Computed values

formula & symmetry & case & theory & shear modulus [GPa] & modulus of elasticity [GPa] \\
\hline
Cs2AgLaCl6 & Fm-3m & - & r2SCAN & 9 & 23 \\
monoclinic HoPt$_{2}$Ge$_{2}$ & P2$_{1}$/c & - & PBE & 31 & 87 \\
C15 ZrMn$_{2}$ & - & nonmagnetic calculation & PBE & 29 & 82 \\
HgB2O3F & P-3 & - & r2SCAN+rVV10 & 35 & 90 \\
GdWNiB6 & Imm2 & - & r2SCAN & 141 & 352 \\
Ti2B2C & R-3m & - & PBE & 225 & 519 \\
Ba4Mo13O14N7 & P4/mmm & no spin & r2SCAN & 132 & 333 \\
orthorhombic lithium magnesium nitride & - & - & r2SCAN & 86.5 & 203 \\